Simulation summary

(114)[11̄0] Σ9 symmetric tilt grain boundary in fcc gold
functional: PBEsol
remark: the same calculation in r2SCAN missed its lab check; a lower structure may exist; may depend on the cell's size
grain boundary energy: 0.370 J/m^2

RhAl (CsCl structure) Σ3 (551̄)/(117)[11̄0] ATGB
functional: r2SCAN
remark: not checked against measurements
grain boundary energy: 1.411 J/m^2
interface excess volume per area: 0.40 Å

Σ3 [11̄0] tilt ATGB in fcc Cu with (554̄) and (1̄1̄8) terminating planes
functional: PBEsol
remark: the same calculation in r2SCAN missed its lab check
grain boundary energy: 0.702 J/m^2

Σ3 (111)[1-10] symmetric tilt grain boundary in fluorite CoSi2
functional: PBEsol
remark: not checked against measurements; may include another fault beside the boundary; a lower structure may exist
grain boundary energy: 0.805 J/m^2

Σ3 [11̄0] tilt ATGB in fcc Al with (554̄) and (1̄1̄8) terminating planes
functional: PBEsol
remark: the same calculation in r2SCAN missed its lab check
grain boundary energy: 0.416 J/m^2

the asymmetric 87° grain boundary (1 -1 4)/(-1 1 -1) in L10 TiAl
functional: RPBE
remark: not checked against measurements; sensitive to the k-points
grain boundary energy: 1.16 J/m^2

Σ17 (530)[001] symmetric tilt grain boundary in bcc W
functional: r2SCAN
remark: this method missed its lab check
grain boundary energy: 2.791 J/m^2
interface excess volume per area: 0.29 Å

the Σ37 (610)[001] symmetric tilt grain boundary in fcc Rh
functional: r2SCAN
remark: this method missed its lab check
grain boundary energy: 1.553 J/m^2
interface excess volume per area: 0.30 Å